tetragonal Co2PtPd intermetallic in P4/mmm, #123 by DFT (PBEsol) -> longitudinal sound speed in the polycrystalline material 5.330 km s⁻¹, v_t (polycrystal) 2.899 km s⁻¹, θ_D from elastic constants 411.4 K
orthorhombic NbCuNi6 intermetallic in Cmmm, #65 by DFT (PBEsol) -> longitudinal sound speed in the polycrystalline material 5.938 km s⁻¹, v_t (polycrystal) 2.952 km s⁻¹, θ_D from elastic constants 439.8 K
CsRbLi2Hg2Te4 in Cmm2 by DFT (PBEsol) -> longitudinal sound speed in the polycrystalline material 2.113 km s⁻¹, v_t (polycrystal) 1.118 km s⁻¹, θ_D from elastic constants 114.7 K
cubic BaSrMg4 intermetallic in F-43m, #216 by MACE-MPA-0 (machine-learned potential) -> longitudinal sound speed in the polycrystalline material 3.846 km s⁻¹, v_t (polycrystal) 2.247 km s⁻¹, θ_D from elastic constants 231.8 K